Computed values

gaseous RuH(PF3)2, name: hydridobis(trifluorophosphine)ruthenium by PBE0-D3(BJ)//ωB97X-D3(BJ) (remark: not checked against measurements) => vertical ionization energy 7.76 eV, first adiabatic ionization energy 7.13 eV, electron affinity (vertical) 1.39 eV, EA_adiab 2.14 eV, vertical detachment energy of the anion 2.85 eV
low-density a-InGaZnO$_{4}$ (ρ = 5.53 g/cm³), O atom (bonded to 3 In and 1 Zn; 3.14 Å from the defect) at an O vacancy holding one H (charge +1; as H on metal; the missing O was bonded to 1 In and 2 Zn; nearest metals Zn at 1.5 Å, Zn at 1.6 Å, In at 2.5 Å, Ga at 2.9 Å and Zn at 3.4 Å) by r2SCAN (remark: such values missed their lab check; a learned potential made the glass) => ¹⁷O quadrupole coupling constant (C_Q) 3.06 MHz, η (EFG) 0.82